Computed values

When an O vacancy with added N near the interface of amorphous HfO2 on amorphous SiO2 (0.3 Å into the amorphous HfO2 from interface 1) is calculated with HSE (remark: one site in one model), the spin-only total magnetic moment of the supercell, charge state -1 is 0.00 μB, the N–Si bond length, the shortest bond of the N atom, in charge state -1 is 1.671 Å and the IAO charge of the N atom, charge state -1 is -1.06 e.
When one H2 molecule on free-standing monolayer 1H-MoS2 with a vacancy of one Mo and all its six S neighbours (in its physisorption well) is calculated with RPBE-D3(0) on r2SCAN+rVV10 geometries (remark: the molecule can also react with the sheet), the net magnetic moment is 6 μB.